DFT results

When monoclinic Ca3OSe2 (C2/c, monoclinic) is calculated with HSE, the calculated minimum direct band gap is 3.83 eV, the calculated electronic band gap Eg with SOC included is 3.73 eV and the calculated Eg^dir (with SOC) is 3.73 eV. We ran r2SCAN+rVV10 on SnSiSe3 (P21/c) and found that its E_f is -0.48 eV atom⁻¹.